Computed values

1. O8P2SrV (No. 12): r2SCAN+U magnitude of the V quadrupole coupling constant 6.98 MHz, highest-frequency V NQR line 1.34 MHz, electric field gradient Vzz at P -2.92 ×10²¹ V/m², ηQ(P) 0.73
2. CuGaMnS4 (No. 91): r2SCAN magnitude of the Mn quadrupole coupling constant 3.72 MHz, highest-frequency Mn NQR line 1.06 MHz, electric field gradient Vzz at Ga -0.64 ×10²¹ V/m², ηQ(Ga) 0.82, magnitude of the Ga quadrupole coupling constant 2.63 MHz, highest-frequency Ga NQR line 1.45 MHz
3. NaNbSe2 (P63/mmc): r2SCAN magnitude of the Nb quadrupole coupling constant 30.9 MHz, highest-frequency Nb NQR line 5.15 MHz, electric field gradient Vzz at Se -2.83 ×10²¹ V/m², ηQ(Se) 0.00
4. Cl6GaLiRb2 (No. 164): r2SCAN+rVV10 magnitude of the Li quadrupole coupling constant 0.053 MHz, highest-frequency Li NQR line 0.027 MHz, electric field gradient Vzz at Ga -0.38 ×10²¹ V/m², ηQ(Ga) 0.00, magnitude of the Ga quadrupole coupling constant 1.56 MHz, highest-frequency Ga NQR line 0.781 MHz
5. CaNp2O8Sr (No. 12): r2SCAN+U magnitude of the Ca quadrupole coupling constant 2.49 MHz, highest-frequency Ca NQR line 0.524 MHz
6. Sc6Ge2AsSe3 (C2/m): r2SCAN magnitude of the As quadrupole coupling constant 3.43 MHz, highest-frequency As NQR line 1.98 MHz
7. AlScZr2 (No. 63): r2SCAN magnitude of the Zr quadrupole coupling constant 9.17 MHz, highest-frequency Zr NQR line 2.61 MHz, electric field gradient Vzz at Al 0.16 ×10²¹ V/m², ηQ(Al) 0.77, magnitude of the Al quadrupole coupling constant 0.554 MHz, highest-frequency Al NQR line 0.152 MHz
8. CaLa2N4Np (No. 42): r2SCAN magnitude of the La quadrupole coupling constant 18.8 MHz, highest-frequency La NQR line 3.77 MHz
9. CaLa2Sc (No. 166): r2SCAN magnitude of the La quadrupole coupling constant 36.2 MHz, highest-frequency La NQR line 7.76 MHz, electric field gradient Vzz at Sc 1.21 ×10²¹ V/m², ηQ(Sc) 0.00, magnitude of the Sc quadrupole coupling constant 6.42 MHz, highest-frequency Sc NQR line 1.38 MHz
10. CoCuGe2Zr2 (No. 156): r2SCAN magnitude of the Cu quadrupole coupling constant 9.03 MHz, highest-frequency Cu NQR line 4.51 MHz
11. Co5NbSc2Si2 (No. 127): r2SCAN magnitude of the Nb quadrupole coupling constant 42.6 MHz, highest-frequency Nb NQR line 7.10 MHz, electric field gradient Vzz at Si 0.11 ×10²¹ V/m², ηQ(Si) 0.29
12. CrIS (No. 59): r2SCAN+rVV10 magnitude of the S quadrupole coupling constant 3.12 MHz, highest-frequency S NQR line 1.65 MHz, electric field gradient Vzz at I -33.4 ×10²¹ V/m², ηQ(I) 0.01, magnitude of the I quadrupole coupling constant 556 MHz, highest-frequency I NQR line 167 MHz
13. MnNi2O6Sb (No. 1): r2SCAN+U magnitude of the Sb quadrupole coupling constant 129 MHz, highest-frequency Sb NQR line 38.8 MHz
14. CaGe2IrLa (No. 12): r2SCAN magnitude of the La quadrupole coupling constant 45.4 MHz, highest-frequency La NQR line 9.52 MHz
15. Pd2PtTa (No. 139): r2SCAN magnitude of the Pd quadrupole coupling constant 10.6 MHz, highest-frequency Pd NQR line 3.17 MHz
16. Ni6Zn2Ge (P-62m): r2SCAN magnitude of the Ge quadrupole coupling constant 40.9 MHz, highest-frequency Ge NQR line 6.81 MHz